DFT results

PtTe2 (P-3m1) by rev-vdW-DF2 (remark: without LO-TO splitting) => highest phonon wavenumber at q = 0 (without LO–TO splitting) 165 cm-1
rhombohedral SrGe<sub>2</sub> (R-3m) by GGA-PBEsol => basal-plane ρλ 74.27 10⁻¹⁶ Ω m², ρλ product along [001] 45.67 10⁻¹⁶ Ω m², ν<sub>H</sub> 0.199, longitudinal sound speed in the polycrystalline material 4.521 km/s, v<sub>t</sub> (polycrystal) 2.772 km/s, Debye temperature from elastic constants 307.7 K
tetragonal MgRu<sub>2</sub>B<sub>2</sub> (P4/mbm) by DFT-LDA => computed energy gap 0.0 eV
cubic TiPt<sub>2</sub>Al (Fm-3m) by r²SCAN => N(E) within ~0.2 eV of E<sub>F</sub> 0.742 states/eV per atom, average Fermi velocity 4.328 10⁵ m/s